Computed values

compound	space group	theory	result
CoPtAl2	P21	HSE06	density of states within about 0.4 eV of the Fermi level 0.185 states/eV per atom; spin polarisation near the Fermi level -29.95 %; largest spin moment on one atom 1.530 μB; energy of mixing from PtAl and CoAl in the P213 structure -150.1 meV/atom
Ga2Al3O8	C2/m, No. 12	PBEsol	density of states within about 0.4 eV of the Fermi level 0.384 states/eV per atom; shear modulus (Hill average) 80.39 GPa; Young's modulus (Hill average) 210.2 GPa; Poisson's ratio (Hill average) 0.307; longitudinal speed of sound in a polycrystal 7.960 km/s; transverse speed of sound in a polycrystal 4.201 km/s
Ta2ZnAl	Amm2, No. 38	r²SCAN	density of states within about 0.4 eV of the Fermi level 0.422 states/eV per atom
ZrNiSi2	P4mm, No. 99	LDA	density of states within about 0.4 eV of the Fermi level 0.347 states/eV per atom